{"compound": "orthorhombic LiTiPO5", "method": "r2SCAN+D3(BJ)-ATM", "remark": "doubtful: it includes the strain energy of another functional's geometry", "ΔE_f [eV per atom]": -2.86}
{"compound": "rhombohedral WSeTe", "space_group": "#160", "method": "LDA", "ΔE_f [eV per atom]": -0.34}
{"compound": "orthorhombic ordered Ge0.125Si0.875", "space_group": "#38", "method": "PET-OMat-S (machine-learned potential)", "cell volume per atom [Å3/atom]": 20.8}
{"compound": "Sn3GeO4", "space_group": "Cm", "method": "LDA", "remark": "doubtful: it includes the strain energy of another functional's geometry", "ΔE_f [eV per atom]": -1.32}
{"compound": "monoclinic HfWTi2O8", "space_group": "#6", "system": "-1.5% uniaxial strain along [100]", "method": "PBEsol", "cell volume per atom [Å3/atom]": 11.1}
{"compound": "SnBiSbS4", "system": "freestanding sheet", "method": "r2SCAN", "remark": "doubtful", "conduction band minimum below the vacuum level [eV]": 5.14}
{"compound": "zinc-blende aluminum phosphide", "system": "+0.8% biaxial strain in the (111) plane", "method": "GLLB-SC", "electron effective mass m* [m₀]": 0.35}
{"compound": "tetragonal PrCo2Si2", "space_group": "#139", "system": "on the lattice of PrAg2Si2", "method": "PBE", "net magnetic moment μ [μB/atom]": 0.69}